First-principles data

Calculations on Al-site Ca neighboring Al-site Hf in AlN (charge +1, spin 1/2, about C1 symmetry, nucleus: Al with 4 N at 1.85 to 1.90 Å, 1.9 Å from the atom with the most spin, the lower in isotropic coupling's size of 2 such) with DD-PBE0 on HSE06 geometries (remark: the isotropic part lacks core polarization) yield an isotropic hyperfine parameter a for ²⁷Al of -27.0 MHz and a b(²⁷Al) = (A∥ − A_iso)/2 of 0.77 MHz.